First-principles data

MgScGa (Pnma), (001) surface, 4.1 Å film | DFT-LDA | vacuum work function: 3.70 eV